{"compound": "ordered In0.5Al0.5N", "space_group": "Pna21, #33", "method": "HSE06", "minimum direct CB1–CB2 splitting near the CBM (HSE06, up to 5 eV) [eV]": 2.62}